bismuth palladium chloride (BiPdCl6) [C2/m]
functional: r2SCAN+rVV10
average QTAIM atomic volume of Bi: 21.4 Å³
average QTAIM atomic volume of Pd: 13.9 Å³
average QTAIM atomic volume of Cl: 30.4 Å³

BiCoSeO6 [P-31c]
functional: r2SCAN+U
average QTAIM atomic volume of Bi: 17.4 Å³
average QTAIM atomic volume of Co: 7.2 Å³
average QTAIM atomic volume of Se: 6.4 Å³
average QTAIM atomic volume of O: 12.2 Å³

V-Cr-Al compound V6CrAl2 [P-3m1]
functional: r2SCAN
average QTAIM atomic volume of V: 13.1 Å³
average QTAIM atomic volume of Cr: 14.4 Å³
average QTAIM atomic volume of Al: 14.8 Å³

La6BiSb3As2 [C2/m]
functional: r2SCAN+rVV10
average QTAIM atomic volume of La: 24.1 Å³
average QTAIM atomic volume of Bi: 44.5 Å³
average QTAIM atomic volume of Sb: 44.3 Å³
average QTAIM atomic volume of As: 38.2 Å³

Sr2Ag4ZnAl3 [P-4m2]
functional: r2SCAN
average QTAIM atomic volume of Sr: 19.7 Å³
average QTAIM atomic volume of Ag: 29.0 Å³
average QTAIM atomic volume of Zn: 18.6 Å³
average QTAIM atomic volume of Al: 15.4 Å³

Hf-Ni-Cu-Zn compound Hf3Ni2CuZn3 [P-62m]
functional: r2SCAN
average QTAIM atomic volume of Hf: 14.0 Å³
average QTAIM atomic volume of Ni: 17.1 Å³
average QTAIM atomic volume of Cu: 14.9 Å³
average QTAIM atomic volume of Zn: 15.2 Å³

Sc-Cu-Au-Al compound ScCuAuAl [F-43m]
functional: r2SCAN
average QTAIM atomic volume of Sc: 10.3 Å³
average QTAIM atomic volume of Cu: 17.0 Å³
average QTAIM atomic volume of Au: 26.9 Å³
average QTAIM atomic volume of Al: 10.5 Å³

TeF4 [P212121]
functional: r2SCAN+rVV10
average QTAIM atomic volume of Te: 15.0 Å³
average QTAIM atomic volume of F: 13.9 Å³

barium ruthenium oxide (Ba3RuO6) [P21/c]
functional: r2SCAN
average QTAIM atomic volume of Ba: 23.7 Å³
average QTAIM atomic volume of Ru: 9.3 Å³
average QTAIM atomic volume of O: 14.4 Å³

vanadium manganese gallium carbide (V4Mn2Ga3C3) [C2/c]
functional: r2SCAN
average QTAIM atomic volume of V: 9.3 Å³
average QTAIM atomic volume of Mn: 10.4 Å³
average QTAIM atomic volume of Ga: 17.3 Å³
average QTAIM atomic volume of C: 10.3 Å³

Co-Pd compound CoPd [Pmma]
functional: r2SCAN
average QTAIM atomic volume of Co: 10.9 Å³
average QTAIM atomic volume of Pd: 15.4 Å³

iron aluminum germanide (Fe3Al2Ge) [P63/mmc]
functional: r2SCAN
average QTAIM atomic volume of Fe: 14.1 Å³
average QTAIM atomic volume of Al: 9.8 Å³
average QTAIM atomic volume of Ge: 16.6 Å³

V4C2PS [P-6m2]
functional: r2SCAN
average QTAIM atomic volume of V: 8.3 Å³
average QTAIM atomic volume of C: 11.0 Å³
average QTAIM atomic volume of P: 16.9 Å³
average QTAIM atomic volume of S: 17.0 Å³

Sr-Ga-Al compound SrGa2Al2 [I4/mmm]
functional: r2SCAN
average QTAIM atomic volume of Sr: 19.1 Å³
average QTAIM atomic volume of Ga: 28.6 Å³
average QTAIM atomic volume of Al: 14.1 Å³

zirconium rhodium antimonide (Zr10RhSb5) [I422]
functional: r2SCAN
average QTAIM atomic volume of Zr: 17.5 Å³
average QTAIM atomic volume of Rh: 24.5 Å³
average QTAIM atomic volume of Sb: 29.6 Å³

C7H13FeNO9 [P-1]
functional: r2SCAN+U+rVV10
average QTAIM atomic volume of N: 13.2 Å³
average QTAIM atomic volume of H: 2.7 Å³
average QTAIM atomic volume of Fe: 9.7 Å³
average QTAIM atomic volume of C: 8.1 Å³
average QTAIM atomic volume of O: 16.6 Å³

La2Ir4CuSn3 [P-4m2]
functional: r2SCAN
average QTAIM atomic volume of La: 21.6 Å³
average QTAIM atomic volume of Ir: 24.3 Å³
average QTAIM atomic volume of Cu: 14.2 Å³
average QTAIM atomic volume of Sn: 18.4 Å³

CsSiB3O7 [Pna21]
functional: r2SCAN
average QTAIM atomic volume of Cs: 37.4 Å³
average QTAIM atomic volume of Si: 2.7 Å³
average QTAIM atomic volume of B: 1.4 Å³
average QTAIM atomic volume of O: 16.6 Å³

calcium protactinium plutonium nitride (Ca2PaPuN4) [P2/m]
functional: r2SCAN
average QTAIM atomic volume of Ca: 12.6 Å³
average QTAIM atomic volume of Pa: 16.9 Å³
average QTAIM atomic volume of Pu: 18.1 Å³
average QTAIM atomic volume of N: 15.9 Å³

cerium yttrium selenide (CeYSe2) [R-3m]
functional: r2SCAN+rVV10
average QTAIM atomic volume of Ce: 22.6 Å³
average QTAIM atomic volume of Y: 15.9 Å³
average QTAIM atomic volume of Se: 31.3 Å³

ordered YAs0.5P0.5 [P4/mmm]
functional: r2SCAN
average QTAIM atomic volume of Y: 15.3 Å³
average QTAIM atomic volume of As: 32.8 Å³
average QTAIM atomic volume of P: 31.9 Å³

Y-Ir-In compound YIr2In7 [I4/mmm]
functional: r2SCAN
average QTAIM atomic volume of Y: 16.9 Å³
average QTAIM atomic volume of Ir: 25.3 Å³
average QTAIM atomic volume of In: 22.6 Å³

TlCdPuBr6 [P-31c]
functional: r2SCAN+U
average QTAIM atomic volume of Tl: 34.7 Å³
average QTAIM atomic volume of Cd: 17.2 Å³
average QTAIM atomic volume of Pu: 21.7 Å³
average QTAIM atomic volume of Br: 41.4 Å³

gold iridium fluoride (AuIrF6) [P-1]
functional: r2SCAN+rVV10
average QTAIM atomic volume of Au: 19.0 Å³
average QTAIM atomic volume of Ir: 11.8 Å³
average QTAIM atomic volume of F: 13.0 Å³